Simulation summary

Compound; Space group; System; Method; Volume [A^3/atom]
HfAgGa2; P4/mmm; -; SCAN; 16.9
EuMgZnAl; F-43m; at a pressure of 1.5 GPa; LDA+U; 19.9
CaPdRuSi2; F222; -; rMS-RPBEl; 17.0
ZrNb3C3; R3m; at a pressure of 1.5 GPa; N12; 12.5